Computed values

| Compound | Symmetry | Functional | Result |
|---|---|---|---|
| triclinic C$_{13}$H$_{21}$ClO$_{4}$ | P$\bar{1}$ | HSE06 hybrid DFT | calculated band gap 5.52 eV |
| orthorhombic Y$_{6}$PtZn$_{5}$ | Cmmm | r2SCAN meta-GGA | spectral position of the reflectivity minimum 390 nm; reflectivity at the dip wavelength 44 % |
| TiRhSr3O7 | I4mm, No. 107 | r2SCAN meta-GGA | number of 4d electrons per rhodium atom in filled states 6.9; normalized first moment of the occupied Rh 4d projected density of states about E$_{F}$ -3.92 eV; number of 3d electrons per titanium atom in filled states 2.0; normalized first moment of the occupied Ti 3d projected density of states about E$_{F}$ -4.14 eV; number of 2p electrons per oxygen atom in filled states 5.1; normalized first moment of the occupied O 2p projected density of states about E$_{F}$ -3.17 eV |
| NbZnGa | P4/nmm | r2SCAN meta-GGA | bare plasma frequency ω$_{pl}$ 2.72 eV; root-mean-square Fermi velocity 5.00 ×10⁵ m/s; product of resistivity and mean free path 36.4 ×10⁻¹⁶ Ω m²; minimum unscreened plasma frequency 2.59 eV; max. plasma freq. 2.96 eV; product of resistivity and electron mean free path along the most favourable axis 31.7 ×10⁻¹⁶ Ω m² |